Within ωB97M-V/C-PCM//B3LYP-D4, the oxidation of the Si-Si bond in the silicon cluster model SiH(SiH<sub>3</sub>)(OH)-SiH<sub>3</sub> by H<sub>2</sub>O<sub>2</sub> in aqueous solution (3 additional explicit water molecules, 1 M etchant, single-step oxidation) (remark: this method missed its lab check; the change with temperature is unreliable; a lower path may exist) is found to have a base-10 logarithm of the per-bond Eyring rate in s⁻¹ at 80 °C and an etchant concentration of 1 mol L⁻¹ of -5.2.
Within r2SCAN+rVV10 on rev-vdW-DF2 geometries, an ordered monolayer of the amine C4H11N (R-NH2 → RNH2*, R = butyl) on (100) face of bare copper (coverage 4.51 molecules nm⁻², 2 per surface cell) (remark: not checked against measurements; not every molecule is bonded to the surface) is found to have an energy change per molecule on reaction of the gas with the uncoated surface (negative if energy is released) of -1.02 eV.
Within r2SCAN meta-GGA, an O atom (bonded to 2 In and 2 Zn at 1.94 to 2.14 Å) in amorphous InGaZnO4 (cooled at 3 K/ps) (defect-free, quenched sample 4) (remark: such values missed their lab check; a learned potential made the glass) is found to have an electric quadrupole coupling constant C_Q of the O-17 nucleus of -2.21 MHz and a η (EFG) of 0.51.
the bcc Mo(110) / 4 atomic planes of hcp Ti(0001) / bcc W(110) junction (ordered bottom → top, 15:14:15 lateral supercell, strained ≤1.2%, close-packed directions in parallel) was studied in r2SCAN meta-GGA (remark: this method missed its lab check; an idealized interface), where its work of adhesion (between the lower Mo and the Ti) equals 4.77 J/m² and its Ti/upper W interface work of adhesion equals 5.09 J/m2.
an interstitial F atom beneath the tetragonal MoSi<sub>2</sub>(112) surface with Si termination (F: 1.2 at./nm², strongest-binding site ≤ 2.15 Å deep) was studied in RPBE on rescaled rev-vdW-DF2 geometries (remark: the same calculation in rev-vdW-DF2 missed its lab check on pure metals; a host atom moved far off its site), where its ΔE<sub>abs</sub> = E(host + F) + ½ E(H<sub>2</sub>, gas) − E(host) − E(HF, gas) equals 2.68 eV and its energy relative to the F adatom equals 4.26 eV.
Within DD-PBE0 on r2SCAN+rVV10 geometries, rutile TiO2 with 1 Mg for Ti and 1 O vacancy in 8 formula units (lowest arrangement found, (101) film clamped to the lattice of MoO2, space group P1) (remark: not checked against measurements; for one orientation of the dopants) is found to have a calculated band gap E<sub>g</sub> of 3.81 eV.
the gas-phase reaction SiH3CH2CHCH2 → SiH3CHCHCH2 + H was studied in ωB97M-V//PBE0-D3(BJ) (remark: not checked against measurements), where its reaction enthalpy at 298 K equals 356.4 kJ mol⁻¹.
the gas-phase dissociation In(iPr)2 → In(iPr) + iPr was studied in r2SCAN-D4//ωB97X-D3(BJ) (remark: not checked against measurements), where its dissociation energy at 0 K equals 0.73 eV.
A C atom (in CH3; bonded to 3 H, and to Al and 2 Ni of the surface) of reacted ZnMe2 (split into CH3Zn (on Al and Ni) and CH3 (on Al and Ni)) on bare NiAl(110) (coverage 1.08 per nm²) was studied in r2SCAN on r2SCAN+rVV10 geometries (remark: other products may be lower), where its initial-state Bader charge of C (no core hole) equals -0.69 e, its Bader atomic charge q(C) in the core-hole final state, hole charge counted equals -1.35 e and its ΔN<sub>Bader</sub> of the adsorbate (core-hole state minus ground state, overestimates charge transfer) equals 0.58.
The reaction HCOOH → O2CH* + H* (by O-H scission, opening one of the surface's Si-O bonds) on SiOCH model surface of methylated a-SiO<sub>2</sub> (2.8 Si-CH<sub>3</sub>/nm², 1.4 OH/nm²) (lateral cell area: 1.45 nm²) was studied in r2SCAN+rVV10 (remark: one patch of a glass that a learned potential made; the slab may have a lower form), where its H–O separation at the saddle point for the bond that forms equals 1.00 Å, its O–Si separation at the saddle point for the bond that forms equals 1.76 Å, its d<sub>TS</sub>(O–H) of the bond cleaved in the reaction equals 1.60 Å, its d<sub>TS</sub>(O–Si) of the bond cleaved in the reaction equals 2.27 Å and its lower bound on the imaginary frequency of the transition state equals 113 cm⁻¹.
the gas-phase dissociative electron attachment e⁻ + HfCp(OMe)2 → HfCp(OMe)⁻ + OCH3 was studied in r2SCAN-D4//ωB97X-D3(BJ) (remark: not checked against measurements), where its 0 K thermochemical limit for the reaction equals 4.70 eV.
a short-circuited SrRuO<sub>3</sub>/BaTiO<sub>3</sub>/SrRuO<sub>3</sub> (001) capacitor with a tetragonal P4mm film and RuO<sub>2</sub>-terminated electrodes (21 cation planes thick, ending in BaO, cubic perovskite SrRuO3 strained to fit the film, abrupt single-domain model, planes counted from the interface that the polarization points away from) was studied in r2SCAN+rVV10 (remark: not checked against measurements), where its average Bader charge of the cations in cation plane 19 equals 1.56 e, its average Bader charge of the cations in cation plane 20 equals 2.28 e and its average Bader charge of the cations in cation plane 21 equals 1.56 e.
Within HSE06 hybrid DFT, H_i defect in amorphous In-Ga oxide, cation ratio In:Ga = 1:1 (mean across samples) (remark: a learned potential made the glass; not checked against measurements; the RPA puts such levels lower in energy; some of its traps are shallow in r2SCAN, and may ionise in a larger cell) is found to have a +1/-1 transition level depth below the conduction band edge, from the global-minimum site of each charge state of -0.70 eV.
Within HSE06 on r2SCAN geometries, an O atom (bonded to 1 Ga and 2 Zn; 3.86 Å from the defect) at an O vacancy holding two H (charge +2; as one H on metal and a hydroxyl; the missing O was bonded to 2 In and 2 Zn; nearest metals Zn at 1.8 Å, In at 2.1 Å, In at 2.4 Å, Zn at 3.0 Å and Ga at 3.4 Å) in amorphous In-Ga-Zn oxide (In:Ga:Zn = 1:1:2) (remark: such values missed their lab check; a learned potential made the glass) is found to have an electric quadrupole coupling constant C_Q of the O-17 nucleus of 4.68 MHz.
Ca<sub>Hf</sub> in baddeleyite-type hafnium oxide (overall spin moment 1 μB when the defect charge is -1, 0 μB when it is -2) was studied in DD-r2SCAN (remark: one charge is never the lowest (negative U)), where its (-/2-) level relative to the valence band maximum equals 1.41 eV and its (-/2-) level's depth below the conduction band minimum equals 5.17 eV.
Within LC-ωPBE, silicon dangling bond with two Si neighbors and one O neighbor, near the interface between Si(001) and HfO<sub>2</sub> (0.4 Å into the Si from interface 1, the upper (001) face of Si against HfO2, total charge 0, reaction: Si• + H2O → Si-OH + H) (remark: one path at one site in one model; the released atom ends up bonded, not free; an end point may not be fully relaxed; more than one step, with one saddle converged; the path dips below its start; not checked against measurements) is found to have a ΔE‡ (forward) of 0.71 eV.